First-principles data

1. HfTiN2 (I41/amd): r2SCAN unscreened Drude plasma energy 7.34 eV, minimum Drude plasma frequency over polarization directions 6.18 eV, ħω of the lowest plasmon 15.71 eV, plasmonic figure of merit −ε′/ε″ at 633 nm 4.5, solar absorptance at zero transmittance 22 %, luminous transmittance T_lum for a 10 nm thin film 70 %